DFT results

When diamond(111), with one H on each top C atom, after replacing 1.1 H per nm² by Cl (0.88 nm² cell) is calculated with r2SCAN+rVV10 (remark: from a provisional projection), the mean ICOHP per Cl–C bond, added Cl with 1 C neighbours is -6.57 eV and the ⟨ICOBI⟩(Cl–C), added Cl, CN_C = 1 is 0.86.